First-principles data

1. Mo3Ag [Pm-3n]: SCAN (remark: doubtful: it includes the strain energy of another functional's geometry) energy of formation 0.43 eV per atom
2. AlB3N2P2, 2D slab, both in-plane lattice constants changed by +3%: GGA-PBEsol energy relative to the unstrained cell 23.18 meV/atom, mean in-plane stress, positive in tension 6.168 N/m
3. Ca2Mg2OF6 [Pmmn], (001) in-plane biaxial strain of -2%: GGA-PBEsol lattice constant a 6.879 Å, lattice constant b 7.292 Å, lattice constant c 5.269 Å, density 3.251 g/cm³, mean distance to the nearest neighbour 2.065 Å, shortest distance from O to its first shell of neighbours 1.978 Å
4. TaMoS2Se2 [P-6m2]: PBE+D3(BJ) (remark: doubtful: the average over energy may be far from the value at the Fermi level itself, and can even change the other way) density of states within about 0.2 eV of the Fermi level 0.441 states/eV per atom
5. Ga4AlAs5 [Cm]: GGA-PBE density 4.761 g/cm³, mean distance to the nearest neighbour 2.486 Å, lattice constant a 13.48 Å, lattice constant b 4.067 Å, lattice constant c 9.953 Å, β of the conventional cell 119.5 °
6. Li2GeMoO6 [R-3]: HSE06@PBE calculated smallest direct gap 4.393 eV
7. Cs2K2Mn3O5 [P-1]: r²SCAN largest spin moment on one atom 4.390 μB
8. Sc2InAlN4 [R-3m], ε_[0001] = -1%, uniaxial: GGA-PBEsol volume 10.8 Å³ per atom